First-principles data

Crystal  Symmetry  Method  Remark  Result
KZC  I4/mmm  DFT-PBEsol  -  lowest zone-center optical phonon frequency (negative if imaginary) 54.70 cm⁻¹
TiTaWAl  F-43m  DFT (LDA)  doubtful  mean Fermi velocity ⟨vF⟩ 2.147 10⁵ m/s